Simulation summary

formula, space group, method, ΔEf [eV/atom]
LiMg2Tl intermetallic, #225, r2SCAN, -0.15
SrCu intermetallic, #194, vdW-DF-cx, -0.09
Pd4AgCdP, P4/mmm, PBEsol, -0.45
K3NaAu2As2, P21/m, r2SCAN+rVV10, -0.58